Computed values

Within r2SCAN, HfCoC (space group P6̄2m) is found to have an elastic stiffness constant C11 of 415 GPa, an elastic stiffness constant C12 of 147 GPa, an elastic stiffness constant C13 of 174 GPa, an elastic stiffness constant C33 of 443 GPa and an elastic stiffness constant C44 of 171 GPa.
Within r²SCAN+rVV10, LiAg₂IrF₈ (space group P2/m) is found to have a V/N of 13.7 A^3/atom.
Rb₂LaNb₂O₇ (space group Cmcm) was studied in r2SCAN, where its ρ_calc equals 5.54 g cm⁻³.
Within r²SCAN+U, Bi₂MgFeO₆ (space group R3) is found to have a largest sphere-integrated spin magnetic moment of 3.93 μ_B.
CuGaRhS4 (space group P4122) was studied in r2SCAN (remark: metallic, and in good metals electrons carry most of the heat), where its bulk modulus divided by modulus of rigidity equals 3.00, its longitudinal acoustic velocity equals 5.47 km/s, its transverse sound velocity equals 2.63 km/s, its Debye sound velocity vD equals 2.95 km/s, its Debye temperature equals 340 K and its minimum lattice thermal conductivity equals 0.89 W m⁻¹ K⁻¹.
Nb₂ZnAl₃ (space group P6₃/mmc) was studied in r2SCAN, where its formation energy equals -0.40 eV per atom.
C₁₂H₁₃B₂N (space group P1̄) was studied in r²SCAN+rVV10, where its formation energy equals -0.01 eV per atom.
trinickel silicide (space group Pmmn) was studied in r2SCAN, where its ρλ product along the least favorable axis equals 12.7 ×10⁻¹⁶ Ω m².